Task: estimate the MACE-MPA-0 (machine-learned potential) result for the (001) surface plane of palladium diselenide in Pa3̄ (12.5 Å film).
Answer: surface energy 0.2 J/m²

Q: What does GFN1-xTB (tight binding) give for SnSi in F-43m?
A: The volume is 27 Å³ per atom.

Task: estimate the DFT-LDA result for TiVS₄ in P2/m.
Answer: density of states within about 0.2 eV of the Fermi level 0.593 states/eV per atom

Q: What does GGA-PBEsol give for the (010) surface plane of AgTlTe in Pnma (7.4 Å film)?
A: The electron affinity is 3.8 eV.

Q: What does GGA-PBE give for the (11-20) surface of ScTaC2 in R-3m (6.3 Å film)?
A: The work function is 3.5 eV.

Q: What does PW91 give for In₄AlAs₅ in Cm?
A: The calculated gap between filled and empty levels is 0.000 eV.

Q: What does PET-OMAD-S+D3(BJ) (machine-learned potential) give for ZrTiN2Cl2 in P2/m?
A: The volume is 15 Å³ per atom.

Q: What does Stillinger-Weber (force field) give for Zn₃SeTe₂ in P3m1?
A: The shear modulus (Hill average) is 28.29 GPa, the Young's modulus (Hill average) is 74.73 GPa, the elastic constant C11 is 114.6 GPa, the elastic constant C12 is 54.25 GPa, the elastic constant C13 is 45.35 GPa and the elastic constant C33 is 107.5 GPa.

Task: estimate the GGA-PBE result for the (110) surface plane of IrPt₃ in P4/mmm (4.0 Å film).
Answer: surface energy 2.0 J/m²

Task: estimate the DFT-LDA result for the (101̄0) surface plane of B4 magnesium selenide (3.7 Å film).
Answer: electron affinity 3.1 eV

Task: estimate the GGA-PBEsol result for Hf₅ZrCN₅ in P1.
Answer: density of states within about 0.4 eV of the Fermi level 0.290 states/eV per atom

Q: What does r2SCAN meta-GGA give for Nb4V2C3 in C2/m?
A: The density of states within about 0.2 eV of the Fermi level is 0.430 states/eV per atom.